Computed values

a-Ge–As–Se (34 at.% Ge, 15 at.% As and 51 at.% Se) / r2SCAN with HSE06's shift (remark: a learned potential made the glass; this method failed a lab check: Tauc gap, between like materials) / calculated E_g (Tauc): 1.17 eV
a-TaHfSiOx (Ta:Hf:Si = 68:24:8) / r²SCAN (remark: a learned potential made the glass) / zero-frequency dielectric constant: 15.1
a-ZrAlMgOx (Zr:Al:Mg = 78:14:8) / r2SCAN+rVV10 (remark: a learned potential made the glass) / mass density: 5.030 g/cc / elastic modulus (E): 133 GPa / average cation coordination number: 6.05 / avg. bond length: 2.086 Å / ΔE_form: -3.56 eV atom⁻¹
a-Si-Al-Y-O-N (cation ratio Si:Al:Y = 58:28:14, N/(N+O) = 0.22) / HSE06 (remark: a learned potential made the glass) / calculated bandgap with tail states: 4.46 eV
a-SiBaBOx (Si:Ba:B = 56:32:12) / r²SCAN (remark: a learned potential made the glass) / zero-frequency dielectric constant: 8.02
a-Ge–Te–S (29 at.% Ge, 47 at.% Te and 24 at.% S) / r2SCAN with HSE06's shift (remark: a learned potential made the glass; this method failed a lab check: Tauc gap, between like materials) / calculated E_g (Tauc): 0.806 eV
amorphous titanium zirconium oxide (Zr/(Ti+Zr) = 0.28) / r²SCAN (remark: a learned potential made the glass) / zero-frequency dielectric constant: 26.7
a-Ge–Te (35 at.% Ge and 65 at.% Te) / r²SCAN (remark: a learned potential made the glass) / zero-frequency dielectric constant: 28.1